| formula | system | method | remark | thermodynamic threshold (T = 0 K) [eV] |
|---|---|---|---|---|
| gas-phase electron-impact dissociative ionization e + RuOCl2 → RuOCl⁺ + Cl + 2e | - | CCSD(T)//ωB97X-D3(BJ) | not checked against measurements; some of this molecule's thresholds have a large triples correction; a ground state's spin is unsure; spin-contaminated | 12.54 |
| the gas-phase dissociative electron attachment e⁻ + B(SiH3)Cl2 → BCl2 + SiH3⁻ | - | B2GP-PLYP-D3(BJ)//ωB97X-D3(BJ) | not checked against measurements | 2.37 |
| gas-phase electron-impact dissociative ionization Ir(SiH3)(CO)2 + e⁻ → CO⁺ + Ir(SiH3)(CO) + 2e⁻ | - | PBE0-D3(BJ)//ωB97X-D3(BJ) | not checked against measurements | 16.15 |
| SiFBrI + I⁺ + 2e⁻ channel in the electron ionization of gas-phase SiFBrI2 | - | B2GP-PLYP-D3(BJ)//ωB97X-D3(BJ) | not checked against measurements | 13.29 |
| the gas-phase ion-pair formation e⁻ + SiCl3(NCO) → SiCl3⁺ + NCO⁻ + e⁻ | - | r2SCAN-D4//ωB97X-D3(BJ) | not checked against measurements | 9.46 |
| electron-attachment-induced fragmentation of vapor-phase PtCl4 into PtCl3⁻ and neutral Cl | - | PBE0-D3(BJ)//ωB97X-D3(BJ) | not checked against measurements | -2.07 |
| gas-phase dissociative ionization e⁻ + MoOCl(OtBu) → MoCl(OtBu)⁺ + O + 2 e⁻ | - | PBE0-D3(BJ)//ωB97X-D3(BJ) | not checked against measurements | 13.63 |
| gas-phase dissociative electron attachment e⁻ + Fe(C4H6)(CO)2 → Fe(CO)2⁻ + 1,3-C4H6 | ligand: butadiene | PBE0-D3(BJ)//ωB97X-D3(BJ) | not checked against measurements; a ground state's spin is unsure | 1.02 |
| HfH2F + F⁺ + 2e⁻ channel in the electron ionization of gas-phase HfH2F2 | - | ωB97M-V//ωB97X-D3(BJ) | not checked against measurements; a structure keeps a stray imaginary mode | 24.68 |
| gas-phase dissociative ionization e⁻ + 2-C4F8 → CF3CFCF⁺ (rearranged) + CF3 + 2 e⁻ | parent molecule: (E)-octafluoro-2-butene | ωB97M-V//ωB97X-D3(BJ) | - | 11.80 |
| gas-phase ion-pair formation e⁻ + Te(OH)(OiPr) → Te(OiPr)⁺ + OH⁻ + e⁻ | - | PBE0-D3(BJ)//ωB97X-D3(BJ) | not checked against measurements | 9.18 |
| gas-phase ion-pair formation e⁻ + MoO2Cl(OiPr) → MoOCl(OiPr)⁺ + O⁻ + e⁻ | - | ωB97M-V//ωB97X-D3(BJ) | not checked against measurements | 12.67 |